First-principles data

With r²SCAN with HSE06 band edges, we obtain for the point defect $\mathrm{V_{O}}$ in LaCuOSe [P4/nmm, #129] (remark: further charges may be stable) a transition level above valence band (+2/+1) of 0.94 eV, a transition level below conduction band (+2/+1) of 1.78 eV, a transition level above valence band (+1/0) of 1.91 eV and a transition level below conduction band (+1/0) of 0.80 eV. With HSE06 hybrid DFT, we obtain for the point defect $\mathrm{V_{Ba}}$ in Ba$_2$LaBiO$_6$ [C2/m, #12] a transition level above valence band (+4/+2) of 0.46 eV, a transition level below conduction band (+4/+2) of 3.04 eV, a transition level above valence band (+2/+1) of 0.85 eV and a transition level below conduction band (+2/+1) of 2.65 eV. With HSE06 hybrid DFT, we obtain for Zn on In's site in ZnInGeAs3 [Cm] a transition level above valence band (0/-1) of 0.05 eV and a transition level below conduction band (0/-1) of 0.26 eV. Calculations on the point defect $\mathrm{Cu_{Zn}}$ in ZnCN$_2$ [I$\bar{4}$2d, #122] with r²SCAN with HSE06 band edges yield a transition level above valence band (+1/0) of 0.58 eV, a transition level below conduction band (+1/0) of 4.32 eV, a transition level above valence band (0/-1) of 2.21 eV and a transition level below conduction band (0/-1) of 2.68 eV. Calculations on the point defect $\mathrm{H_{i}}$ in CuPt-ordered GaAs$_{0.5}$P$_{0.5}$ with HSE06 hybrid DFT yield a transition level above valence band (+1/-1) of 1.02 eV and a transition level below conduction band (+1/-1) of 0.83 eV. With HSE06 hybrid DFT, we obtain for the point defect $\mathrm{Cl_{Se}}$ in SbSe$_2$ [C2/m, #12] (Wyckoff position 4i (0.35, 0, 0.4)) a transition level above valence band (+1/0) of 1.21 eV and a transition level below conduction band (+1/0) of 0.00 eV. With HSE06 hybrid DFT, we obtain for the point defect $\mathrm{N_{O}}$ in ordered Hf$_{0.25}$Ti$_{0.75}$O$_2$ [P$\bar{1}$, #2] (Wyckoff position 2i (0.04, 0.04, 0.38)) (remark: further charges may be stable) a transition level above valence band (+3/-1) of 1.78 eV and a transition level below conduction band (+3/-1) of 2.28 eV. With HSE06 hybrid DFT, we obtain for the $\mathrm{C_{O}}$-$\mathrm{S_{O}}$ associate in beta-Ga$_2$O$_3$ [C2/m, #12] a transition level above valence band (+2/0) of 1.91 eV and a transition level below conduction band (+2/0) of 2.27 eV. Calculations on vanadium substituting for platinum in BaPt$_2$S$_3$ [P4$_1$2$_1$2, #92] with r²SCAN with HSE06 band edges (remark: further charges may be stable) yield a transition level above valence band (+2/+1) of 0.27 eV, a transition level below conduction band (+2/+1) of 1.81 eV, a transition level above valence band (+1/0) of 0.68 eV, a transition level below conduction band (+1/0) of 1.39 eV, a transition level above valence band (0/-1) of 1.83 eV and a transition level below conduction band (0/-1) of 0.24 eV. With HSE06 hybrid DFT, we obtain for the point defect $\mathrm{V_{Se}}$ in GaSe [C2/m, #12] (Wyckoff position 4i (0.34, 0, 0.94)) (remark: further charges may be stable) a transition level above valence band (+2/0) of 0.26 eV, a transition level below conduction band (+2/0) of 1.89 eV, a transition level above valence band (0/-1) of 1.69 eV, a transition level below conduction band (0/-1) of 0.47 eV, a transition level above valence band (-1/-2) of 1.89 eV and a transition level below conduction band (-1/-2) of 0.26 eV. Calculations on Mo on In's site next to a vacancy of In in bixbyite In2O3 [Ia-3] with r2SCAN meta-GGA (remark: at or just beyond a band edge in HSE06) yield a transition level above valence band (0/-1) of 2.11 eV. With HSE06 hybrid DFT, we obtain for the point defect $\mathrm{N_{O}}$ in YOF [Pnma, #62] a transition level above valence band (+3/+2) of 1.40 eV, a transition level below conduction band (+3/+2) of 5.25 eV, a transition level above valence band (0/-1) of 2.32 eV and a transition level below conduction band (0/-1) of 4.34 eV. With r²SCAN with HSE06 band edges, we obtain for the point defect $\mathrm{Lu_{i}}$ in perovskite LaLuO$_3$ a transition level above valence band (0/-1) of 5.11 eV and a transition level below conduction band (0/-1) of 1.25 eV. Calculations on Mo on V's site in BaV8O21 [P-1] (site 2i at 0.46 0.18 0.08) with DD-RSH-CAM (remark: further charges may be stable) yield a transition level above valence band (+1/0) of 2.41 eV and a transition level below conduction band (+1/0) of 1.27 eV. Calculations on the point defect $\mathrm{Al_{Mg}}$ in LiNbO3-type MgTiO$_3$ [R3c, #161] with r²SCAN with HSE06 band edges (remark: further charges may be stable) yield a transition level above valence band (+1/0) of 4.24 eV and a transition level below conduction band (+1/0) of 0.87 eV. Calculations on the point defect $\mathrm{Li_{Mg}}$ in ordered Mg$_{0.75}$Hg$_{0.25}$Se [P$\bar{4}$3m, #215] with r²SCAN+rVV10 with HSE06 band edges yield a transition level above valence band (0/-1) of 0.64 eV and a transition level below conduction band (0/-1) of 1.69 eV. Calculations on the point defect $\mathrm{S_{Te}}$ in BiInTeS$_2$ [P2$_1$/m, #11] with HSE06 hybrid DFT (remark: further charges may be stable) yield a transition level above valence band (+2/0) of 0.46 eV and a transition level below conduction band (+2/0) of 1.15 eV. Calculations on the point defect $\mathrm{Se_{S}}$ in Ag$_2$B$_2$SeS$_3$ [C2, #5] (Wyckoff 2b, (x, y, z) = (0, 0.3, 0.5)) with r²SCAN with HSE06 band edges yield a transition level above valence band (0/-1) of 2.73 eV and a transition level below conduction band (0/-1) of 0.02 eV. Calculations on the point defect $\mathrm{C_{N}}$ in Li$_6$NBr$_3$ [Ibca, #73] (Wyck. 8a, frac. coords. 0 0 0) with r²SCAN with HSE06 band edges yield a transition level above valence band (+1/0) of 1.23 eV, a transition level below conduction band (+1/0) of 2.25 eV, a transition level above valence band (0/-1) of 2.60 eV and a transition level below conduction band (0/-1) of 0.88 eV. Calculations on the point defect $\mathrm{S_{Bi}}$ in Bi$_3$In$_5$S$_{12}$ [C2/m, #12] (Wyckoff position 4i (0.32, 0, 0.77)) with HSE06 hybrid DFT yield a transition level above valence band (+1/-1) of 1.30 eV and a transition level below conduction band (+1/-1) of 0.79 eV. With r²SCAN+rVV10 with HSE06 band edges, we obtain for Pr on Sr's site in SrMg2Sb2 [P-3m1] (remark: 4f levels left out) a transition level above valence band (+1/0) of 1.30 eV and a transition level below conduction band (+1/0) of 0.20 eV. Calculations on the point defect $\mathrm{V_{Te}}$ in Au$_3$NbTe$_4$ [P$\bar{4}$3m, #215] with r²SCAN+rVV10 with HSE06 band edges yield a transition level above valence band (0/-1) of 0.92 eV, a transition level below conduction band (0/-1) of 0.66 eV, a transition level above valence band (-1/-2) of 1.24 eV and a transition level below conduction band (-1/-2) of 0.33 eV. With r²SCAN+rVV10 with HSE06 band edges, we obtain for the point defect $\mathrm{Cl_{S}}$ in InGeS$_3$ [P$\bar{3}$1m, #162] (remark: further charges may be stable) a transition level above valence band (+1/-1) of 1.44 eV and a transition level below conduction band (+1/-1) of 0.47 eV. With HSE06 hybrid DFT, we obtain for the point defect $\mathrm{F_{O}}$ in Cs$_5$BiMo$_4$O$_{16}$ [C2/c, #15] (Wyckoff site 8f, x = 0.2, y = 0.44, z = 0.49) a transition level above valence band (+1/0) of 3.46 eV, a transition level below conduction band (+1/0) of 1.41 eV, a transition level above valence band (0/-1) of 4.46 eV and a transition level below conduction band (0/-1) of 0.41 eV.